First-principles data

When O-site Cl next to Zr-site Ta in monoclinic ZrO<sub>2</sub> in P2<sub>1</sub>/c, monoclinic (charge -1, spin 1/2, on the O site with 3 Zr at a mean 2.09 Å, about C1 symmetry, nucleus: O with 2 Zr at 2.06 to 2.13 Å and 1 Ta at 2.09 Å, 2.09 Å from the atom with the most spin) is calculated with HSE06 (remark: this charge is never the stable one), the a<sub>iso</sub>(¹⁷O) is 2.69 MHz, the axial component of the ¹⁷O hyperfine tensor, (A∥ − A<sub>iso</sub>)/2 is -2.67 MHz, the spin-up minus spin-down electron count in the atom's Voronoi cell is 0.025 electrons and the PAW-sphere p spin population of the atom is -0.001 electrons.